## WOF5²⁻ ion in water solution, S = 1/2 state in an octahedral environment
B3LYP-D4/C-PCM with no outer waters results
smallest bond length between W and F: 1.989 angstrom
longest W–F bond: 2.031 angstrom
bond length R(W–O_oxo): 1.740 angstrom